Calculated properties

DFT-LDA run on HfZrVTe₆ (space group No. 156), +3% uniaxial strain along [1-100] finished: net moment = 0.1 μB/atom